First-principles data

According to B3LYP-D4/C-PCM, the first intermediate in the aqueous cleavage of the Hf-O bond of Hf(OH)F2-OHf(OH)3 (a cluster model of HfO2) by HF with H3O⁺ (3 further explicit waters, etchant at 1 mol/L, its parts already together, a path on which the metal first binds the new group; at this point: with the bond whole and a new group other than water on the metal) has a length of the Hf–O bond to the leaving group of 1.961 Å. At the ωB97X-D3(BJ) level, the protonolysis reaction Hf(CH3O)3F(g) + HF(g) → Hf(CH3O)2F2(g) + CH3OH(g) shows a first reactant's reacting Hf–O bond length of 1.92 Å, a Hf–O Mayer bond order in the first reactant (reacting bond) of 1.00, a Hirshfeld charge q_Hf in reactant 1 of 0.91 e, a H–F bond length (reacting bond, second reactant) of 0.93 Å and a Mayer bond order of the reacting H-F bond in the second reactant of 0.97. At the B3LYP-D4/C-PCM level, the first intermediate in the aqueous cleavage of the Hf-O bond of Hf(OSiH3)2(OH)-OSiH3 (a cluster model of a silicate of Hf) by H3PO4 (3 further explicit waters, etchant at 1 mol/L, a path on which the metal first binds the new group; at this point: with the bond whole and a new group other than water on the metal) shows a length of the Hf–O bond to the leaving group of 2.063 Å. According to ωB97X-D3(BJ), the transition state of the gas-phase reaction Hf(CH3)2Cp2 + HOSiH2OSiH2OH → Hf(OSiH2OSiH2OH)(CH3)Cp2 + CH4 (singlet path; path: direct proton transfer from the second OH; second reactant: a molecular model of a pair of neighbouring silanols; surface modeled: silica) has a forming Hf–O bond length of 2.38 Å, a Mayer bond order between the bond-forming Hf and O atoms of 0.37, a forming H–C bond length of 2.37 Å, a Mayer bond order between the bond-forming H and C atoms of 0.05, a forming H–O bond length of 3.21 Å and a Mayer bond order between the bond-forming H and O atoms of 0.00. According to B3LYP-D4/C-PCM, the third transition state in the aqueous cleavage of the Hf-O bond of Hf(OH)3-OAl(OH)2(H2O) (a cluster model of doped or mixed HfO2) by H2O2 (keeping its O-O bond) (3 further explicit waters, etchant at 1 mol/L, a path on which the metal first binds the new group; at this point: 3 H transfers) has a length of the Hf–O bond to the leaving group of 2.227 Å and an imaginary-mode frequency ν_i (magnitude) of 763 1/cm. According to ωB97X-D3(BJ), the gas-phase protolysis HfH2(CH3O)2 + H2 → HfH3(CH3O) + CH3OH has a first reactant's reacting Hf–O bond length of 1.91 Å, a Hf–O Mayer bond order in the first reactant (reacting bond) of 1.07, a Hirshfeld charge q_Hf in reactant 1 of 0.74 e, a length of the H-H bond of the second reactant that undergoes reaction of 0.76 Å and a Mayer bond order of the reacting H–H bond in the second reactant of 1.00. At the B3LYP-D4/C-PCM level, the first transition state in the aqueous cleavage of the Hf-O bond of Hf(OH)3-OHf(OH)3 (a cluster model of HfO2) by HF2⁻ (4 further explicit waters, etchant at 1 mol/L, a path on which the metal first binds the new group; at this point: Hf-F forms) shows a length of the Hf–O bond to the leaving group of 2.147 Å, an imaginary-mode frequency ν_i (magnitude) of 112 1/cm, a forming Hf–F bond distance of 2.884 Å and an angle θ between the incipient bond and the bond to the leaving group (LG) of 72 °.